Within PBE+D3(BJ), Sn (Pm-3m) is found to have a DOS within ~0.4 eV of EF of 0.557 states/eV per atom. hexagonal Ti₃MoS₈ (P6̄m2) (+0.8% uniaxial strain along [11-20]) was studied in DFT (PBE) (remark: doubtful), where its DOS within ~0.4 eV of EF equals 0.264 states/eV per atom. Within rev-vdW-DF2, trigonal Ga₂AlB₃P₆ (P3m1) is found to have a DOS within ~0.4 eV of EF of 0.270 states/eV per atom. hexagonal HfZr₅N₆ (P6̄m2) (+2% biaxial strain in the (10-10) plane, other dimensions held) was studied in DFT (PBEsol), where its DOS within ~0.4 eV of EF equals 0.290 states/eV per atom, its energy relative to the unstrained structure equals 18.00 meV per atom and its average in-plane stress (tensile positive) equals 12.01 GPa. Within DFT (PBE), orthorhombic Nb₂S₅ (Pmmn) (at 4 GPa) is found to have a DOS within ~0.4 eV of EF of 0.311 states/eV per atom. Within DFT (PBE), hexagonal CaZrIr₆Si₄ (P6/mmm) (at 3 GPa) is found to have a DOS within ~0.4 eV of EF of 0.350 states/eV per atom. Within r2SCAN+rVV10, AlSb2PTe5 (P-3m1) (P-3m1 order with 0% unlike pairs) is found to have a DOS within ~0.4 eV of EF of 0.447 states/eV per atom. trigonal MoSiC₂ (P3m1) (P3m1 order with 12% unlike pairs) was studied in DFT (PBE), where its DOS within ~0.4 eV of EF equals 0.412 states/eV per atom and its relative energy taking the P3m1 atomic ordering with 25% unlike-species pairs as zero equals -21.43 meV per atom. Zr5AgSb3 (P63/mcm) was studied in AM05, where its DOS within ~0.4 eV of EF equals 0.656 states/eV per atom. monoclinic Li₂FeS₃ (C2/m) was studied in PBE+U, where its DOS within ~0.4 eV of EF equals 0.295 states/eV per atom, its spin polarization near EF equals 93.47 % and its largest local magnetic moment (spin contribution) equals 3.554 μB. Within DFT (PBE), trigonal TiTaNb₄N₆ (P3m1) is found to have a DOS within ~0.4 eV of EF of 0.477 states/eV per atom. Within DFT (PBE), orthorhombic Ta₃CN₂ (Amm2) (+0.75% uniaxial strain along [010]) is found to have a DOS within ~0.4 eV of EF of 0.227 states/eV per atom, an energy relative to the unstrained structure of 0.820 meV per atom and a tension-positive uniaxial stress of 3.023 GPa. Within SCAN, Pb8C7Ge (P3m1) is found to have a DOS within ~0.4 eV of EF of 0.185 states/eV per atom. Within WC, tetragonal SrFeO₂ (P4/mmm) (no spin) is found to have a DOS within ~0.4 eV of EF of 1.066 states/eV per atom and an energy relative to the ferromagnetically initialized state of 759.4 meV per Fe atom. hexagonal Th₅Sb₃ (P6₃/mcm) (on the lattice of Th5Bi3) was studied in r2SCAN meta-GGA, where its DOS within ~0.4 eV of EF equals 1.013 states/eV per atom. monoclinic Sb₂AlP₃ (Cm) was studied in DFT-LDA, where its DOS within ~0.4 eV of EF equals 0.309 states/eV per atom. Within LAK, monoclinic PbSi₃C₂Ge₂ (Pm) is found to have a DOS within ~0.4 eV of EF of 0.177 states/eV per atom. monoclinic Hf₂TiVS₈ (Pm) was studied in DFT (PBE), where its DOS within ~0.4 eV of EF equals 0.293 states/eV per atom, its spin polarization near EF equals 78.16 % and its largest local magnetic moment (spin contribution) equals 1.012 μB. Within DFT (PBE), HfSi2C2Sn (P3m1) is found to have a DOS within ~0.4 eV of EF of 0.318 states/eV per atom. Mn2FeTe3 (R32) (-2.25% biaxial strain in the (0001) plane) was studied in DFT (PBEsol), where its DOS within ~0.4 eV of EF equals 1.025 states/eV per atom, its spin polarization near EF equals -40.12 % and its largest local magnetic moment (spin contribution) equals 3.588 μB. Ti3Nb3Al2C4 (P-3m1) (+2% biaxial strain in the (0001) plane, other dimensions held) was studied in DFT (PBE), where its DOS within ~0.4 eV of EF equals 0.341 states/eV per atom. Within optB88-vdW, orthorhombic WMo₂ReS₈ (Imm2) is found to have a DOS within ~0.4 eV of EF of 0.252 states/eV per atom. Within PBE+D3(BJ), hexagonal V₃WS₄Se₄ (P6̄m2) is found to have a DOS within ~0.4 eV of EF of 0.370 states/eV per atom, a spin polarization near EF of -13.87 % and a largest local magnetic moment (spin contribution) of 0.777 μB. Within DFT (PBE), monoclinic Ti₅VC₆ (C2/m) is found to have a DOS within ~0.4 eV of EF of 0.252 states/eV per atom. HfZr2SnTe8 (Cm) was studied in LAK, where its DOS within ~0.4 eV of EF equals 0.291 states/eV per atom. trigonal PbVGe₂ (P3m1) (on the lattice of PbSiGe2) was studied in DFT (PBEsol), where its DOS within ~0.4 eV of EF equals 0.735 states/eV per atom, its spin polarization near EF equals 6.14 % and its largest local magnetic moment (spin contribution) equals 0.603 μB. Within r2SCAN meta-GGA, orthorhombic CaLaAuSi₃ (Amm2) (-2.25% biaxial strain in the (001) plane) is found to have a DOS within ~0.4 eV of EF of 0.382 states/eV per atom and an average in-plane stress (tensile positive) of -3.525 GPa. tetragonal Sn₅CdO₆ (P4mm) was studied in r2SCAN+D3(BJ), where its DOS within ~0.4 eV of EF equals 0.145 states/eV per atom. trigonal Au₂Ni₂Pd₂InGe (P3m1) (at 1.5 GPa) was studied in DFT (PBEsol) (remark: doubtful), where its DOS within ~0.4 eV of EF equals 0.772 states/eV per atom. Within DFT-LDA, trigonal NbMoS₃Se (P3m1) (at 1.5 GPa) is found to have a DOS within ~0.4 eV of EF of 0.363 states/eV per atom. Within DFT-LDA, orthorhombic TaWMo₂Ge₄Si₄ (Imm2) (at 20 GPa) is found to have a DOS within ~0.4 eV of EF of 0.266 states/eV per atom. trigonal TiPtSe₄ (P3̄m1) was studied in DFT (PBE), where its DOS within ~0.4 eV of EF equals 0.306 states/eV per atom.